## In₂Mn₂Ge (01-11) surface (space group P-3m1)
r2SCAN results
work function: 4.0 eV

## Zn₃MgTe₄ (space group I-42m)
r²SCAN+rVV10 results
r2SCAN Boltzmann-transport lattice thermal conductivity κ_l along the best-conducting direction at 300 K: 12.97 W/m-K

## VCuF₆ (space group P-1)
r2SCAN results
D_calc: 3.91 g/cm^3
formation energy with respect to competing phases: -28 meV/atom
cohesive energy: 4.39 eV/atom

## AlGaAg₂Te₄ (space group I-4)
PBEsol, with the gap widened to HSE06's results
optical dielectric constant ε_∞ with the gap opened to match HSE06: 8.3
static permittivity ε_s (HSE06-corrected band gap): 10.5